[HSE06 on r²SCAN geometries] amorphous multicomponent oxide with In, Ga and Zn cations in a mole ratio of 3:1:2, O atom (bonded to 3 In and 1 Ga; 3.15 Å from the defect) at interstitial H (charge -1; as a hydroxyl; nearest metals Ga at 2.3 Å, In at 2.7 Å, In at 2.7 Å, Zn at 3.1 Å and In at 3.2 Å) (remark: such values missed their lab check; a learned potential made the glass; metals trap two of the electrons, and in HSE06 such forms are almost never as stable as charge +1; includes a lasting rearrangement of the glass): ¹⁷O NMR quadrupolar coupling parameter C_Q = 3.90 MHz
[a mean-field microkinetic model on RPBE//rev-vdW-DF2 (worse than guessing on published processes)] thermal ALD of PtSi on Si-terminated PtSi(011) (axes b < a < c) from Pt(CH3)2(CO)2, then SiH3CH3, doses: 10 Pa for 2 s then 100 Pa for 10 s, with 5 s purges (remark: this model missed its lab check; growth from the precursor alone may be false; the model has no sink for the precursor's carbon, so any that stays limits growth; saturation is unsure, as dense layers rebuild the surface; no growth of PtSi, with solid C favoured; that may be false, as this functional puts deposition too far uphill; not yet steady): net Pt loading per cycle at T = 300 °C = 0.058 atoms/nm², net Si loading per cycle at T = 300 °C = 0.058 atoms/nm²